InGaZnO4 (amorphous, low density, 4.75 g/cm³), O atom (neighbours Ga at 1.86 Å (which has 4 O), Ga at 1.86 Å (4 O), Zn at 2.03 Å (4 O)), no defects, quench #3 by LAK ΔSCF on r2SCAN geometries (remark: not checked against measurements; a learned potential made the glass) => oxygen 1s core-level binding energy minus its mean value in the film without defects 0.20 eV
a-SiO2 with CH3 bonded to surface Si at 4.1 groups/nm², O atom (in OH; bonded to H, and to C of the surface; accepting an H bond from O, donating an H bond to O) of reacted H2O2 (split into OH (on Si) and CH4O (with CH3 from the slab, with no bond to the surface)), surface coverage 0.69 nm⁻² by PBEsol ΔSCF on r2SCAN+rVV10 geometries (remark: not checked against measurements; one small patch, and a learned potential made the glass; other products may be lower) => O 1s core-level shift (CLS) referenced to the O with H and O as bonded neighbors in isolated gas-phase H2O2 -2.79 eV